{"formula": "SiO2(101) (α-cristobalite, 4.9 single silanols/nm²)", "case": "gain peak (mostly the O-H stretch of OH bonded to Hf and Si) in the infrared difference spectrum (after less before, reacting groups only, field normal to the surface, 20 cm-1 line width) of the step Hf-O-H* + SiCl4 → Hf-O-SiCl3* + HCl (earlier: HfCl4 binds at O-H and loses Cl as HCl, then H2O replaces the grafted group's Cl with OH, releasing HCl (three times)), 1.6 nm² cell", "xc": "r²SCAN+rVV10", "remark": "such values missed their lab check in r2SCAN+rVV10; the product may have lower forms", "harm. freq. [cm⁻¹]": 3708}
{"formula": "GaP", "case": "H(i) center, charge -1, C3v symmetry, local vibrational mode: the highest of 2, mainly a stretch of Ga-H", "xc": "HSE06 at r²SCAN's lattice", "remark": "rough, as the stretch pulls hard on its neighbours", "harmonic vibrational frequency (64-site supercell, single k-point) [cm⁻¹]": 1290}
{"formula": "AlN(10-10), with one NH2 on each top Al and one H on each top N", "case": "band of the wag of NH2 bonded to Al and Hf (mixed with the twist of NH2 bonded to Al and Hf; one mode per cell) at the reacting site after the step N-H* + HfCl4 → N-HfCl3* + HCl, 0.9 nm² cell", "xc": "HSE06-D3(BJ)", "remark": "the product may have lower forms", "harm. freq. [cm⁻¹]": 895}
{"formula": "gaseous RuFCl2", "case": "name: dichlorofluororuthenium", "xc": "ωB97X-D3(BJ)", "harmonic normal-mode frequency no. 1 of 6 counted from the lowest [cm⁻¹]": 60, "harmonic normal-mode frequency no. 2 of 6 counted from the lowest [cm⁻¹]": 106, "harmonic normal-mode frequency no. 3 of 6 counted from the lowest [cm⁻¹]": 150, "harmonic normal-mode frequency no. 4 of 6 counted from the lowest [cm⁻¹]": 365, "harmonic normal-mode frequency no. 5 of 6 counted from the lowest [cm⁻¹]": 423, "harmonic normal-mode frequency no. 6 of 6 counted from the lowest [cm⁻¹]": 666}
{"formula": "4H-SiC", "case": "C(i) center, 4H polytype, charge -1, Cs symmetry, local vibrational mode: the highest of 4, mainly a stretch of C-C", "xc": "RPBE at r²SCAN's lattice", "harm. freq. [cm⁻¹]": 1302}
{"formula": "hydroxylated bixbyite In2O3(111), with 3.4 bridging OH per nm²", "case": "band of the O-H stretch of OH bonded to two In (one mode per cell) at the reacting site before the step O-H* + SiMe3(NMe2) → O-SiMe3* + HNMe2, 1.8 nm² cell", "xc": "DFT (PBEsol)", "remark": "such values missed their lab check in r2SCAN+rVV10", "harm. freq. [cm⁻¹]": 3702}
{"formula": "monoclinic HfO2", "sg": "P2_1/c", "case": "Si(Hf)–Sn(Hf) pair, charge 0, C1 symmetry, local vibrational mode: the highest of 3, mainly a stretch of O-Si", "xc": "HSE06 at r²SCAN's lattice", "remark": "its lab check passed, but had no case like this", "harm. freq. [cm⁻¹]": 898}
{"formula": "clean Si0.25Ge0.75(001)-2×1", "case": "band of the antisymmetric Si-H stretch of SiH3 bonded to Si (one mode per cell) at the reacting site after the step SiH4(g) → SiH3* + H* (at the two atoms of one dimer (bare Si and bare Si)), 2.5 nm² cell", "xc": "rev-vdW-DF2", "remark": "the product may have lower forms", "harm. freq. [cm⁻¹]": 2138}
{"formula": "gaseous TeOBr⁺", "case": "singlet, cation of: bromooxotellurium", "xc": "ωB97X-D3(BJ)", "harmonic normal-mode frequency no. 1 of 3 counted from the lowest [cm⁻¹]": 206, "harmonic normal-mode frequency no. 2 of 3 counted from the lowest [cm⁻¹]": 327, "harmonic normal-mode frequency no. 3 of 3 counted from the lowest [cm⁻¹]": 986}
{"formula": "alpha-Al2O3", "case": "C(Al)–F(O) pair, charge +2, C1 symmetry, local vibrational mode: the 3rd highest of 3, mostly of atoms other than the defect's C and F", "xc": "r2SCAN meta-GGA", "remark": "its lab check passed, but had no case like this", "harm. freq. [cm⁻¹]": 1043}
{"formula": "beta-Ga2O3", "sg": "C2/m", "case": "Hf(Ga)–H(i) pair, charge 0, at a 6-fold site of Ga, Cs symmetry, local vibrational mode: the 3rd highest of 3", "xc": "r2SCAN meta-GGA", "harm. freq. [cm⁻¹]": 1148, "harmonic vibrational frequency (80-site supercell, single k-point) [cm⁻¹]": 1147, "harmonic wavenumber with deuterium substituted for the hydrogen atom of the defect [cm⁻¹]": 844}
{"formula": "Si", "case": "Se(Si)–O(i) pair, charge 0, Cs symmetry, local vibrational mode: the highest of 2, an asymmetric Si-O-Si stretch", "xc": "r2SCAN meta-GGA", "harm. freq. [cm⁻¹]": 1108, "harmonic vibrational frequency (64-site supercell, single k-point) [cm⁻¹]": 1117, "harmonic LVM frequency with the defect's ¹⁶O replaced by ¹⁸O [cm⁻¹]": 1058}
{"formula": "gaseous TiH3⁻", "case": "triplet, anion of: titanium trihydride", "xc": "ωB97X-D3(BJ)", "harmonic normal-mode frequency no. 1 of 6 counted from the lowest [cm⁻¹]": 353, "harmonic normal-mode frequency no. 2 of 6 counted from the lowest [cm⁻¹]": 486, "harmonic normal-mode frequency no. 3 of 6 counted from the lowest [cm⁻¹]": 514, "harmonic normal-mode frequency no. 4 of 6 counted from the lowest [cm⁻¹]": 1231, "harmonic normal-mode frequency no. 5 of 6 counted from the lowest [cm⁻¹]": 1249, "harmonic normal-mode frequency no. 6 of 6 counted from the lowest [cm⁻¹]": 1334}
{"formula": "hydroxylated MgO(111), with 13.1 bridging OH per nm²", "case": "band of the Hf-O stretch of O bonded to Hf and three Mg (mixed with the skeletal bend at Mg bonded to six O; bend of OH bonded to three Mg; one mode per cell) at the reacting site after the step O-H* + HfCl4 → O-HfCl3* + HCl, 0.9 nm² cell", "xc": "DFT (PBEsol)", "remark": "such values missed their lab check in r2SCAN+rVV10; the product may have lower forms", "harm. freq. [cm⁻¹]": 705}
{"formula": "GaN", "case": "Fe(Ga)–P(N) pair, charge +1, C3v symmetry, local vibrational mode: the 2nd highest of 2, 2-fold degenerate, in a phonon gap", "xc": "PBEsol at r²SCAN's lattice", "remark": "its lab check passed, but had no case like this", "harm. freq. [cm⁻¹]": 398}
{"formula": "β-Si3N4(0001) with 6.0 NH2 and 6.0 NH per nm²", "case": "band of the bend of NH bonded to two Si (one mode per cell) at the reacting site after the step N-MoF5* + NH3 → N-MoF4(NH2)* + HF (earlier: MoF6 binds at N-H and loses F as HF; one surface proton had also moved), 1.5 nm² cell", "xc": "r²SCAN+rVV10", "remark": "such values missed their lab check in r2SCAN+rVV10; the product may have lower forms", "harm. freq. [cm⁻¹]": 1185, "harmonic freq. (deuterated, H → D) [cm⁻¹]": 1015}
{"formula": "gaseous CoBr3⁺", "case": "quartet, rearranged, cation of: cobalt tribromide", "xc": "ωB97X-D3(BJ)", "harmonic normal-mode frequency no. 1 of 6 counted from the lowest [cm⁻¹]": 25, "harmonic normal-mode frequency no. 2 of 6 counted from the lowest [cm⁻¹]": 33, "harmonic normal-mode frequency no. 3 of 6 counted from the lowest [cm⁻¹]": 99, "harmonic normal-mode frequency no. 4 of 6 counted from the lowest [cm⁻¹]": 140, "harmonic normal-mode frequency no. 5 of 6 counted from the lowest [cm⁻¹]": 337, "harmonic normal-mode frequency no. 6 of 6 counted from the lowest [cm⁻¹]": 395}
{"formula": "otherwise H-covered Ge(110)", "case": "band of the antisymmetric Ge-H stretch of GeH3 bonded to Ge (2 modes per cell) at the reacting site after the step GeH4(g) → GeH3* + H* (at two bonded surface atoms (bare Ge and bare Ge)), 1.4 nm² cell", "xc": "rev-vdW-DF2", "remark": "the product may have lower forms", "intensity-weighted mean harmonic frequency [cm⁻¹]": 2058}
{"formula": "hydroxylated m-ZrO2(-111) with 4.5 bridging OH/nm²", "case": "band of the rock of CH3 bonded to Si (the highest in wavenumber of 3 such; 3 modes per cell) at the reacting site after the step O-H* + SiMe3(NMe2) → O-SiMe3* + HNMe2, 1.3 nm² cell", "xc": "r²SCAN+rVV10", "remark": "such values missed their lab check in r2SCAN+rVV10; the product may have lower forms", "intensity-weighted mean harmonic frequency [cm⁻¹]": 855, "harmonic freq. (deuterated, H → D) [cm⁻¹]": 736}
{"formula": "Ru(0001) with no preadsorbed species", "case": "band of the rock of NH2 bonded to N and Ru (mixed with the twist of NH2 bonded to N and Ru; one mode per cell) at the reacting site after the step N2H4 → NHNH2* + H* (N2H4 dissociates at a bond to H), 1.0 nm² cell", "xc": "r²SCAN+rVV10", "remark": "such values missed their lab check in r2SCAN+rVV10; the product may have lower forms", "harm. freq. [cm⁻¹]": 614, "harmonic freq. (deuterated, H → D) [cm⁻¹]": 459}
{"formula": "gaseous RuF(OH)⁺", "case": "quartet, cation of: fluoro(hydroxo)ruthenium", "xc": "ωB97X-D3(BJ)", "remark": "a ground state's spin is unsure", "harmonic normal-mode frequency no. 1 of 6 counted from the lowest [cm⁻¹]": 128, "harmonic normal-mode frequency no. 2 of 6 counted from the lowest [cm⁻¹]": 201, "harmonic normal-mode frequency no. 3 of 6 counted from the lowest [cm⁻¹]": 727, "harmonic normal-mode frequency no. 4 of 6 counted from the lowest [cm⁻¹]": 757, "harmonic normal-mode frequency no. 5 of 6 counted from the lowest [cm⁻¹]": 816, "harmonic normal-mode frequency no. 6 of 6 counted from the lowest [cm⁻¹]": 3720}
{"formula": "InGaZnO4", "sg": "P2/m", "case": "N(O)–V(In) pair, Ga and Zn ordered in rows, charge +4, C1 symmetry, local vibrational mode: the 5th highest of 5, mostly of atoms other than the defect's N", "xc": "r2SCAN meta-GGA", "remark": "its lab check passed, but had no case like this; the structure may be metastable in r2SCAN; may lie within the host's longitudinal optical band", "harm. freq. [cm⁻¹]": 730, "harmonic wavenumber after ¹⁴N → ¹⁵N isotopic substitution at the defect N atom [cm⁻¹]": 728}
{"formula": "gaseous InHBr2⁺", "case": "doublet, cation of: dibromohydridoindium", "xc": "ωB97X-D3(BJ)", "harmonic normal-mode frequency no. 1 of 6 counted from the lowest [cm⁻¹]": 136, "harmonic normal-mode frequency no. 2 of 6 counted from the lowest [cm⁻¹]": 159, "harmonic normal-mode frequency no. 3 of 6 counted from the lowest [cm⁻¹]": 281, "harmonic normal-mode frequency no. 4 of 6 counted from the lowest [cm⁻¹]": 393, "harmonic normal-mode frequency no. 5 of 6 counted from the lowest [cm⁻¹]": 397, "harmonic normal-mode frequency no. 6 of 6 counted from the lowest [cm⁻¹]": 2044}
{"formula": "wurtzite ZnO", "sg": "P63mc", "case": "interstitial H next to interstitial H, charge 0, C3v symmetry, local vibrational mode: the highest of 3, mainly a stretch of H-H", "xc": "PBEsol at r²SCAN's lattice", "harm. freq. [cm⁻¹]": 3948}
{"formula": "ordered Hf0.5Zr0.5O2", "sg": "Pc", "case": "N(i) center, polar orthorhombic phase, Hf and Zr in alternate (001) planes, charge +3, C1 symmetry, local vibrational mode: the 2nd highest of 2", "xc": "RPBE at r²SCAN's lattice", "remark": "its lab check passed, but had no case like this; may lie within the host's longitudinal optical band", "harm. freq. [cm⁻¹]": 766}